Relaxed structures from a DFT study of P on Au's site at the intrinsic stacking fault on (111) in Au (Fm-3m)

They can include metastable forms, forms that only their symmetry keeps from distorting, and reference structures, such as a clean host or a free molecule. Many lattices were held, and may come from another functional. Learned potentials proposed many of the starting structures, and made any amorphous part.

A periodic cell with the fault and a point defect at one site (131 Au and 1 P atoms), relaxed in r2SCAN:
132
Lattice="8.7537 -5.054 0 0 10.108 0 0 0 26.2549" pbc="T T T"
Au 5.826 -3.361 2.342
Au 1.462 -0.833 2.348
Au 2.929 1.693 2.342
Au 7.292 4.221 2.348
Au 0.001 6.732 2.343
Au 4.383 -0.836 2.355
Au 7.297 -0.843 2.356
Au 0.001 1.683 2.353
Au 5.839 1.691 2.357
Au 1.459 4.211 2.356
Au 4.372 4.218 2.355
Au 2.917 6.745 2.357
Au 7.312 -4.215 4.744
Au 2.914 -1.67 4.732
Au 5.836 -1.687 4.735
Au 1.443 0.839 4.745
Au 7.301 0.843 4.732
Au 4.377 0.852 4.733
Au 0.001 3.356 4.736
Au 2.921 3.366 4.736
Au 5.842 3.383 4.733
Au 1.456 5.897 4.732
Au 4.379 5.906 4.733
Au 0.001 8.444 4.711
Au 4.387 -2.507 7.117
Au 7.306 -2.55 7.098
Au 2.908 0.018 7.103
Au 5.841 0.026 7.113
Au 1.45 2.503 7.099
Au 4.37 2.546 7.118
Au 7.301 2.528 7.11
Au 0.002 5.033 7.117
Au 2.916 5.08 7.113
Au 5.849 5.073 7.103
Au 1.456 7.583 7.108
P 8.748 4.645 7.581
Au 8.753 -3.383 9.463
Au 4.38 -0.853 9.501
Au 7.29 -0.871 9.495
Au 8.753 1.617 9.544
Au 2.918 1.679 9.502
Au 5.828 1.653 9.511
Au 1.462 4.182 9.495
Au 4.371 4.201 9.502
Au 2.924 6.707 9.509
Au 5.834 6.734 9.502
Au 7.26 4.177 9.553
Au 1.491 9.23 9.55
Au 5.835 -1.697 11.905
Au 8.751 -1.7 11.891
Au 1.452 0.837 11.907
Au 4.366 0.831 11.905
Au 7.285 0.824 11.912
Au 8.751 3.347 11.935
Au 2.913 3.357 11.905
Au 5.833 3.36 11.903
Au 1.464 5.878 11.912
Au 4.383 5.885 11.905
Au 7.297 5.892 11.908
Au 2.915 8.414 11.902
Au 8.751 -3.379 14.308
Au 4.375 -0.853 14.309
Au 7.291 -0.854 14.308
Au 2.92 1.677 14.315
Au 5.831 1.675 14.309
Au 8.751 1.664 14.323
Au 1.458 4.201 14.308
Au 4.374 4.201 14.31
Au 7.292 4.203 14.316
Au 2.917 6.729 14.308
Au 5.829 6.731 14.315
Au 1.457 9.258 14.316
Au 5.836 -1.692 16.704
Au 8.75 -1.692 16.698
Au 1.456 0.836 16.702
Au 4.372 0.831 16.704
Au 7.288 0.834 16.703
Au 2.911 3.362 16.704
Au 5.831 3.361 16.7
Au 8.751 3.36 16.707
Au 1.459 5.888 16.703
Au 4.375 5.885 16.705
Au 7.291 5.89 16.702
Au 2.916 8.415 16.699
Au 7.293 -2.532 19.086
Au 2.914 -0.007 19.086
Au 5.832 -0.006 19.086
Au 8.75 -0.006 19.08
Au 1.453 2.522 19.086
Au 4.372 2.521 19.081
Au 7.289 2.52 19.084
Au 2.915 5.048 19.086
Au 5.833 5.047 19.086
Au 8.75 5.049 19.081
Au 1.458 7.574 19.084
Au 4.375 7.575 19.081
Au 8.751 -3.374 21.466
Au 4.374 -0.844 21.466
Au 7.294 -0.846 21.465
Au 2.917 1.683 21.464
Au 5.833 1.683 21.464
Au 8.751 1.68 21.461
Au 1.455 4.208 21.466
Au 4.375 4.209 21.466
Au 7.294 4.209 21.463
Au 2.916 6.737 21.464
Au 5.832 6.737 21.464
Au 1.454 9.263 21.463
Au 2.915 -1.683 23.842
Au 5.837 -1.685 23.846
Au 8.752 -1.687 23.848
Au 1.459 0.843 23.846
Au 4.375 0.842 23.847
Au 7.293 0.844 23.844
Au 2.914 3.369 23.847
Au 5.836 3.371 23.842
Au 8.752 3.368 23.846
Au 1.458 5.898 23.844
Au 4.376 5.896 23.847
Au 7.292 5.897 23.846
Au 4.371 -2.52 26.22
Au 7.294 -2.525 26.23
Au 0 0.003 26.223
Au 2.92 0.002 26.228
Au 5.838 0.003 26.226
Au 1.46 2.529 26.23
Au 4.382 2.534 26.22
Au 7.294 2.528 26.228
Au 0 5.053 26.222
Au 2.916 5.057 26.227
Au 5.834 5.056 26.228
Au 1.46 7.583 26.227

A periodic cell with the fault and a point defect at one site (131 Au and 1 P atoms), relaxed in r2SCAN:
132
Lattice="8.7537 -5.054 0 0 10.108 0 0 0 26.2549" pbc="T T T"
Au 5.835 -3.343 2.347
Au 1.462 -0.842 2.346
Au 4.374 -0.842 2.346
Au 0.016 1.704 2.336
Au 5.82 1.704 2.336
Au 1.469 4.192 2.33
Au 4.367 4.192 2.33
Au 0.001 6.765 2.347
Au 7.304 -0.823 2.351
Au 7.286 4.231 2.351
Au 2.918 6.721 2.351
P 2.918 1.27 2.82
Au 5.845 -1.723 4.748
Au 7.299 0.824 4.736
Au 2.918 3.346 4.69
Au 8.745 3.331 4.748
Au 0.001 3.356 4.734
Au 5.834 3.356 4.734
Au 1.455 5.861 4.729
Au 4.38 5.861 4.729
Au 7.291 5.878 4.736
Au 1.424 0.798 4.792
Au 4.412 0.798 4.792
Au 2.918 8.35 4.781
Au 7.306 -2.553 7.129
Au 5.839 -0.024 7.133
Au 1.465 2.512 7.133
Au 4.37 2.512 7.133
Au 7.283 2.501 7.129
Au 0.004 5.03 7.127
Au 2.918 5.026 7.115
Au 5.832 5.03 7.127
Au 8.75 5.03 7.133
Au 1.45 7.551 7.137
Au 4.386 7.551 7.137
Au 2.918 -0.034 7.161
Au 4.381 -0.866 9.525
Au 7.297 -0.861 9.509
Au 0.001 1.666 9.519
Au 2.918 1.668 9.521
Au 5.835 1.666 9.519
Au 8.75 1.665 9.511
Au 1.46 4.196 9.513
Au 4.376 4.196 9.513
Au 7.293 4.193 9.509
Au 2.918 6.719 9.508
Au 5.839 6.719 9.511
Au 1.454 9.242 9.525
Au 5.839 -1.697 11.907
Au 1.459 0.832 11.91
Au 4.377 0.832 11.91
Au 7.295 0.831 11.904
Au 0.001 3.36 11.905
Au 2.918 3.359 11.908
Au 5.835 3.36 11.905
Au 8.75 3.357 11.907
Au 1.459 5.886 11.902
Au 4.377 5.886 11.902
Au 7.294 5.885 11.904
Au 2.918 8.41 11.908
Au 4.379 -0.847 14.311
Au 7.296 -0.845 14.308
Au -0.001 1.681 14.312
Au 2.918 1.681 14.308
Au 5.836 1.681 14.312
Au 1.46 4.209 14.311
Au 4.376 4.209 14.311
Au 7.294 4.209 14.308
Au 0.001 6.735 14.313
Au 2.918 6.734 14.307
Au 5.835 6.735 14.313
Au 1.457 9.26 14.311
Au 7.295 -4.207 16.702
Au 2.918 -1.682 16.698
Au 5.837 -1.68 16.701
Au 8.752 -1.68 16.7
Au 1.461 0.846 16.7
Au 4.374 0.846 16.7
Au 7.294 0.847 16.702
Au 2.918 3.371 16.702
Au 5.837 3.374 16.7
Au 1.46 5.898 16.702
Au 4.375 5.898 16.702
Au -0.001 8.428 16.701
Au 4.377 -2.514 19.079
Au 7.295 -2.517 19.083
Au 0.002 0.012 19.078
Au 2.918 0.009 19.083
Au 5.834 0.012 19.078
Au 1.457 2.538 19.082
Au 4.378 2.538 19.082
Au 7.294 2.537 19.083
Au 0.003 5.064 19.082
Au 2.918 5.061 19.084
Au 5.833 5.064 19.082
Au 1.459 7.594 19.079
Au 5.834 -3.356 21.46
Au 8.752 -3.358 21.464
Au 1.458 -0.832 21.464
Au 4.377 -0.832 21.464
Au 7.289 -0.827 21.455
Au 2.918 1.697 21.456
Au 5.837 1.696 21.464
Au 1.459 4.224 21.465
Au 4.377 4.224 21.465
Au 7.3 4.227 21.455
Au 2.918 6.749 21.456
Au 0.001 6.752 21.46
Au 7.29 -4.197 23.844
Au 2.918 -1.682 23.835
Au 5.834 -1.671 23.846
Au 8.744 -1.668 23.83
Au 1.457 0.859 23.838
Au 4.379 0.859 23.838
Au 7.299 0.857 23.844
Au 2.918 3.376 23.842
Au 5.846 3.386 23.83
Au 1.46 5.905 23.845
Au 4.376 5.905 23.845
Au 0.002 8.437 23.846
Au 4.373 -2.519 26.221
Au 7.296 -2.512 26.221
Au 0.005 0.02 26.221
Au 2.918 0.03 26.204
Au 5.831 0.02 26.221
Au 8.751 0.004 26.222
Au 1.475 2.532 26.232
Au 4.36 2.532 26.232
Au 7.293 2.542 26.221
Au 2.918 5.049 26.224
Au 5.838 5.058 26.222
Au 1.463 7.589 26.221

A periodic cell with the fault and a point defect at one site (131 Au and 1 P atoms), relaxed in r2SCAN:
132
Lattice="8.7537 -5.054 0 0 10.108 0 0 0 26.2549" pbc="T T T"
Au 7.324 -2.528 0
Au 2.902 0.001 0.005
Au 1.453 2.508 0.005
Au 1.473 7.608 0
Au 5.854 -3.375 2.371
Au 4.381 -0.854 2.37
Au 1.456 -0.837 2.361
Au 7.308 -0.848 2.37
Au 0.012 1.659 2.356
Au 2.913 1.67 2.368
Au 5.839 1.68 2.372
Au 1.459 4.202 2.369
Au 4.383 4.201 2.372
Au 7.319 4.214 2.388
Au 0.014 6.74 2.369
Au 2.929 6.736 2.37
Au 5.838 -1.694 4.749
Au 4.376 0.826 4.748
Au 7.298 0.829 4.746
Au 2.917 3.352 4.748
Au 1.466 5.878 4.748
Au 4.381 5.881 4.746
Au 1.457 0.824 4.751
Au 0.001 3.364 4.761
Au 5.831 3.35 4.757
Au 7.3 5.886 4.753
Au 0.008 8.408 4.753
Au 2.929 8.402 4.763
Au 7.291 -2.544 7.129
Au 2.916 -0.017 7.128
Au 5.834 -0.016 7.133
Au 8.752 -0.012 7.138
Au 1.457 2.51 7.128
Au 4.373 2.509 7.136
Au 7.292 2.508 7.129
Au 2.917 5.036 7.132
Au 5.832 5.037 7.129
Au 8.751 5.036 7.136
Au 1.456 7.562 7.129
Au 4.38 7.561 7.139
Au 8.749 -3.382 9.511
Au 4.371 -0.853 9.511
Au 7.291 -0.857 9.511
Au 2.912 1.671 9.51
Au 5.834 1.672 9.513
Au 8.75 1.673 9.515
Au 1.456 4.196 9.511
Au 4.374 4.2 9.513
Au 7.29 4.198 9.511
Au 2.913 6.726 9.511
Au 5.834 6.725 9.515
Au 1.455 9.251 9.511
Au 5.832 -1.689 11.902
Au 8.751 -1.689 11.904
Au 1.455 0.837 11.902
Au 4.373 0.839 11.902
Au 7.292 0.836 11.904
Au 2.916 3.363 11.902
Au 5.831 3.364 11.905
Au 8.749 3.365 11.904
Au 1.456 5.891 11.902
Au 4.373 5.893 11.904
Au 7.292 5.89 11.904
Au 2.915 8.418 11.904
Au 5.834 -3.363 14.306
Au 8.752 -3.365 14.305
Au 1.458 -0.838 14.305
Au 4.375 -0.836 14.307
Au 7.295 -0.839 14.307
Au 2.917 1.689 14.308
Au 5.835 1.688 14.306
Au 1.458 4.215 14.307
Au 4.375 4.217 14.307
Au 7.293 4.216 14.305
Au 0 6.742 14.306
Au 2.916 6.745 14.307
Au 7.295 -4.2 16.693
Au 2.92 -1.671 16.699
Au 5.836 -1.673 16.699
Au 1.461 0.855 16.695
Au 4.378 0.854 16.701
Au 7.296 0.85 16.697
Au 0.003 3.381 16.698
Au 2.919 3.382 16.701
Au 5.834 3.38 16.694
Au 1.46 5.908 16.699
Au 4.375 5.91 16.697
Au 0.001 8.435 16.693
Au 4.378 -2.51 19.085
Au 7.297 -2.513 19.074
Au 0.004 0.016 19.07
Au 2.922 0.017 19.08
Au 5.838 0.011 19.082
Au 1.464 2.542 19.079
Au 4.379 2.542 19.084
Au 7.295 2.535 19.066
Au 0.003 5.066 19.083
Au 2.917 5.071 19.082
Au 5.831 5.071 19.067
Au 1.461 7.596 19.074
Au 7.285 4.218 21.43
Au 5.835 -3.356 21.46
Au 1.463 -0.821 21.458
Au 4.375 -0.828 21.466
Au 7.298 -0.842 21.463
Au 0.01 1.695 21.459
Au 2.915 1.695 21.474
Au 5.836 1.685 21.454
Au 1.461 4.22 21.466
Au 4.367 4.229 21.455
Au 0.001 6.747 21.457
Au 2.91 6.759 21.463
Au 7.261 -4.191 23.803
Au 7.282 0.831 23.843
Au 5.787 3.348 23.81
Au 8.75 3.338 23.799
Au 4.356 5.9 23.844
Au 2.922 -1.674 23.857
Au 5.835 -1.677 23.856
Au 1.46 0.848 23.894
Au 4.366 0.837 23.863
Au 0.006 3.376 23.857
Au 2.902 3.371 23.864
Au 1.46 5.901 23.856
P 8.385 4.837 25.791
Au 4.395 -2.506 26.24
Au 5.866 0.016 26.245
Au 4.367 2.519 26.242
Au 7.298 2.529 26.245
Au 0.03 5.057 26.239
Au 2.947 5.069 26.245
Au 5.839 5.053 26.245
